Calculations on Ag9Te (space group P3) (ISPIN = 1) with r²SCAN+rVV10 yield a formation energy of 0.01 eV/atom. Calculations on Pb3NiLa5 (space group P6_3/mcm) with r²SCAN yield a density of 7.88 g/cm³, an energy above competing phases of 42 meV/atom, a cohesive energy of 4.32 eV/atom and a states at Fermi level of 0.78 per eV per atom. Calculations on BaLa2Cr2TiO9 (space group Cmmm) with r²SCAN+U yield a density of 6.54 g/cm³ and an energy above competing phases of 19 meV/atom. Calculations on silicon chloride trifluoride (space group R3m) with r²SCAN+D4 yield a formation energy of -2.90 eV/atom.